DFT results

InScMnTe₃ (Cmcm) / r2SCAN+rVV10 / number of 5p electrons per indium atom in filled states: 1.1 / number of 5s electrons per tellurium atom in filled states: 1.8 / normalized first moment of the occupied Te 5s projected density of states about the VBM: -11.11 eV / number of 5p electrons per tellurium atom in filled states: 4.6 / normalized first moment of the occupied Te 5p projected density of states about the VBM: -2.64 eV